Computed values

* potassium tantalum niobium oxide K2TaNbO6 (Fm-3m), neutral vacancy on the K sublattice (VK), 30-atom cell, from the pure elements: PBEsol defect formation enthalpy ΔHf 4.47 eV
* La5YO9 (P3m1), neutral La vacancy (site 5 of 5), 45-atom cell: PBE avg. 1NN radial relaxation around the defect (+ outward, − inward) 0.349 Å, maximum atomic displacement in the host lattice 0.704 Å
* orthorhombic barium chloride (Pnma), (001) slab, 18.7 Å film: rev-vdW-DF2 conduction band minimum below the vacuum level 1.89 eV
* NaAg3Ge2S6 (P1): MACE-MPA-0 (machine-learned potential) modulus of rigidity (Hill average) 10.68 GPa, Hill-averaged Young's modulus 29.47 GPa, ω_max(Γ) of the simulation cell 389.6 cm-1, polycrystalline Poisson's ratio ν (Hill average) 0.380, vL (polycrystal) 3.724 km/s, aggregate shear-wave velocity VS 1.640 km/s
* CsI, (001) film, about 12 Å thick, with Rb for the outermost Cs: HSE06@PBE valence band maximum below the vacuum level 6.25 eV
* Y-Th compound Y3Th (Pm-3m): PBEsol average DOS within approximately ±0.4 eV of the Fermi level 1.423 states/eV per atom, modulus of rigidity (Hill average) 25.79 GPa, Hill-averaged Young's modulus 65.00 GPa, ω_max(Γ) of the simulation cell 135.6 cm-1, enthalpy of mixing ΔH_mix with respect to pure Fm-3m thorium and Fm-3m yttrium 29.88 meV atom⁻¹, vL (polycrystal) 3.427 km/s
* SiC (silicon carbide) (Ama2), (100) slab, 7.2 Å film: PBEsol computed energy band gap 0.00 eV [measured: bulk SiC (6H, P63mc): band gap 3.0 eV (300 K)]
* Ga2Al3P2As3 (Cm), neutral As vacancy (site 2 of 3), 30-atom cell: HSE06@PBE computed largest gap near EF 1.012 eV, computed HOMO-LUMO energy gap ΔEHL 0.477 eV, total spin magnetic moment of the cell 1 Bohr magnetons, maximum local spin moment 0.157 Bohr magnetons
* W (tungsten) (Im-3m), (110) slab, 11.2 Å film: BLYP+SOC (remark: doubtful: it includes the strain energy of another functional's geometry) γ_surf 2.45 J m⁻² [measured: W (Im-3m): mean surface energy 2.8 J/m² (crystal-vapor)]
* lead zinc sulfide PbZnS2 (P63mc), Bi substituting for Pb (BiPb), 1 in 8: rev-vdW-DF2 lattice parameter along the a axis 3.873 Å, lattice parameter c 14.73 Å, average bond length at the dopant site (3 nearest neighbors) 2.663 Å, lattice volume change on a per-atom basis -0.745 %
* PbSi5Ge3C3 (Cm): PET-MAD-S 1.6 (machine-learned potential) aggregate shear-wave velocity VS 3.478 km/s, θD from the mean sound velocity 450.5 K
* manganese cobalt fluoride MnCoF4 (Cmmm), (100) slab, 10.1 Å film: PBEsol (remark: not the ground state) maximum local spin moment 4.154 Bohr magnetons
* Ta-Ti compound Ta3Ti (Fm-3m), (110) slab, 7.0 Å film: PBE average nearest-neighbour interatomic distance 2.776 Å, extent of the slab's atomic coordinates along the surface normal 4.572 Å, min. internuclear distance 2.763 Å
* CsKBr2 (R-3m), (11-20) surface, 5.0 Å film: PET-MAD-S 1.6+D3(BJ) (machine-learned potential) γ_surf 0.25 J m⁻²
* In3AlN4 (Pm), Zn substituting for Al, 1 in 4: rev-vdW-DF2 (remark: doubtful: it includes the strain energy of another functional's geometry) substitution energy 3.98 eV
* SnGeSe2 (P21/m), sheet, 2 layers: GLLB-SC conduction-band effective mass 0.21 m_e